formula	system	method	remark	result
Ruddlesden-Popper Sr4Ti3O10 with 2 Ca for Sr in 2 formula units	lowest arrangement found, stress-free, space group Pc, the ideal Ruddlesden-Popper cell's axes a ≤ b, single domain at 0 K and fixed strain	GGA-PBEsol	the same calculation in r2SCAN+rVV10 missed its lab check; the Ruddlesden-Popper cell can't hold tilts that may lower it; the cell is polar, so this may be a frozen ferroelectric's response	dielectric constant along b between fields of ±1 MV/cm 124; induced polarization along b at 1 MV/cm (stiffer sense) 10.16 μC/cm2; b-axis energy storage density (ESD) at 1 MV/cm in the stiffer sense 4.20 J/cm³; induced dipole moment per unit volume at 1 MV/cm along the dielectrically softer sense of b 11.57 μC/cm2; stored energy density at 1 MV/cm along the b axis for the softer field polarity 4.93 J/cm³
perovskite superlattice with BaTiO3 and BaSnO3 layered parallel to the (111) plane	2 and 2 cation planes in turn, stress-free, space group R-3m, pseudocubic axes a ≤ b ≤ c, single domain at 0 K and fixed strain	DFT-LDA	the same calculation in r2SCAN+rVV10 missed its lab check	out-of-plane dielectric constant between fields of ±1 MV/cm 37.2; induced dipole moment per unit volume perpendicular to the layers at 1 MV/cm 3.20 μC/cm2; dielectric energy density under a field of 1 MV/cm applied normal to the layers 1.59 J/cm³
defective rutile TiO2 with 4 Ti substituted by P and 1 additional Ti atom removed in a cell of 12 formula units	lowest arrangement found, stress-free, space group C2, the ideal rutile cell's axes a ≤ b, single domain at 0 K and fixed strain	DFT-LDA	the same calculation in r2SCAN+rVV10 missed its lab check; the rutile cell is partly reconstructed; undoped rutile TiO2 comes out much too soft	differential permittivity along c averaged over fields from −1 to +1 MV/cm 20.0; change in c-axis polarization from 0 to 1 MV/cm 1.68 μC/cm2; energy storage density at 1 MV/cm along c 0.84 J/cm³
perovskite BaTiO3 with 1 Ba replaced by Na and 1 Ti by Ta in a supercell of 8 formula units	one quasi-random cell, stress-free, space group Cm, pseudocubic axes a ≤ b ≤ c, single domain at 0 K and fixed strain	r2SCAN+rVV10 with PBEsol's Born charges and ε∞	this method missed its lab check; the cell is polar, so this may be a frozen ferroelectric's response	dielectric constant along b between fields of ±1 MV/cm 58.7; induced polarization along b at 1 MV/cm (stiffer sense) 4.24 μC/cm2; b-axis energy storage density (ESD) at 1 MV/cm in the stiffer sense 2.04 J/cm³
perovskite SrZrO3 with 2 Ga for Zr and 1 O vacancy in 8 formula units	lowest arrangement found, stress-free, space group Amm2, pseudocubic axes a ≤ b ≤ c, single domain at 0 K and fixed strain	r2SCAN+rVV10 with PBEsol's Born charges and ε∞	not checked against measurements; the cell is polar, so this may be a frozen ferroelectric's response	differential permittivity along c averaged over fields from −1 to +1 MV/cm 33.6; change in c-axis polarization from 0 to 1 MV/cm 2.89 μC/cm2; energy storage density at 1 MV/cm along c 1.44 J/cm³
defective rutile TiO2 with 4 Ti substituted by Sb and 1 additional Ti atom removed in a cell of 12 formula units	lowest arrangement found, stress-free, space group Pmm2, the ideal rutile cell's axes a ≤ b, single domain at 0 K and fixed strain	r2SCAN+rVV10 with PBEsol's Born charges and ε∞	this method missed its lab check; the rutile cell can't hold a distortion that may lower it; the cell is polar, so this may be a frozen ferroelectric's response; undoped rutile TiO2 comes out much too soft	dielectric constant along b between fields of ±1 MV/cm 76.3; induced polarization ΔP along b at E = 1 MV/cm 6.67 μC/cm2; Wst (1 MV/cm, E ∥ b) 2.77 J/cm³
Mg-doped rock-salt SrO (1 Mg replacing Sr in 16 formula units)	stress-free, space group R3m, pseudocubic axes a ≤ b ≤ c, single domain at 0 K and fixed strain	r2SCAN+rVV10 with PBEsol's Born charges and ε∞	not checked against measurements	differential permittivity along c averaged over fields from −1 to +1 MV/cm 16.4; field-induced polarization at 1 MV/cm along c (stiffer field polarity) 1.34 μC/cm2; charged energy density at 1 MV/cm along c, in the less polarisable sense 0.67 J/cm³; induced polarization P_ind at E = 1 MV/cm (along c, softer polarity) 1.39 μC/cm2; energy storage density at 1 MV/cm in the softer direction along the c axis 0.70 J/cm³
perovskite NaTaO3	(110) film at 0% biaxial strain, space group P-1, pseudocubic axes a ≤ b, single domain at 0 K and fixed strain	r2SCAN+rVV10 with PBEsol's Born charges and ε∞	this method missed its lab check; the soft mode is very sensitive to the pseudopotentials	large-signal out-of-plane permittivity over ±1 MV/cm 117; field-induced polarization perpendicular to the film at 1 MV/cm 10.28 μC/cm2; stored energy density U (E = 1 MV/cm, out of plane) 4.85 J/cm³
perovskite GdScO3	(110) film at +2% biaxial strain, space group Pnma, pseudocubic axes a ≤ b, single domain at 0 K and fixed strain	DFT-LDA	not checked against measurements	large-signal out-of-plane permittivity over ±1 MV/cm 23.4; field-induced polarization perpendicular to the film at 1 MV/cm 1.98 μC/cm2; stored energy density U (E = 1 MV/cm, out of plane) 0.99 J/cm³
perovskite BaTiO3 with 2 Nd substituting for Ba and 1 Ba vacancy per 8 formula units	lowest arrangement found, stress-free, space group P4mm, pseudocubic axes a ≤ b ≤ c, single domain at 0 K and fixed strain	GGA-PBEsol	the same calculation in r2SCAN+rVV10 missed its lab check; the cell is polar, so this may be a frozen ferroelectric's response	dielectric constant along b between fields of ±1 MV/cm 183; induced polarization ΔP along b at E = 1 MV/cm 16.11 μC/cm2; Wst (1 MV/cm, E ∥ b) 6.03 J/cm³